Simulation summary

compound & symmetry & case & theory & remark & ²⁷Al isotropic hyperfine coupling constant [MHz] & ²⁷Al anisotropic hyperfine constant b (A∥ = a + 2b) [MHz] \\
\hline
sapphire (Al$_{2}$O$_{3}$) & - & Va$_{Al}$–C$_{Al}$, charge +1, spin 3/2, about C1 symmetry, nucleus: Al with 6 O at 1.83 to 1.98 Å, 1.87 Å from the atom with the most spin & HSE06 hybrid DFT & a state with opposed spins is lower; the ground state is unsure; the isotropic part lacks core polarization & -8.86 & 0.38 \\
wurtzite AlN & P63mc & O on N's site, charge 0, spin 1/2, about Cs symmetry, nucleus: Al with 3 N at 1.86 to 1.87 Å and 1 O at 1.87 Å, 3.2 Å from the atom with the most spin & DD-PBE0 on HSE06 geometries & this charge is never the stable one; the isotropic part lacks core polarization & 17.9 & 1.56 \\